DFT results

At the r2SCAN+rVV10 level, Ti_4 cluster on the bare buckled-dimer Si(100) surface in its p(2×2) cell (lowest heaped or upright form) (remark: may include a change of the surface itself; an atom lies within the surface) shows a shortest Ti-Ti distance within the cluster of 2.66 Å, a shortest distance to a surface Si atom of 2.52 Å, a net Bader charge on the cluster of 3.98 e, a net Hirshfeld spin moment on the cluster of 0.9 μB and an adhesion energy against the free cluster frozen in this shape (positive if bound) of 13.59 eV.